First-principles data

LAK on r²SCAN geometries predicts that an O atom (bonded to 2 In and 1 Ga; 3.83 Å from the defect) at interstitial H (charge +1; as a hydroxyl; nearest metals Ga at 2.3 Å, Zn at 2.6 Å, Zn at 2.7 Å, Ga at 2.9 Å and In at 3.1 Å) in a-InGaZnO4 (low density, 5.53 g/cc) (remark: such values missed their lab check; a learned potential made the glass) has a NQCC C_Q for ¹⁷O of 4.62 MHz.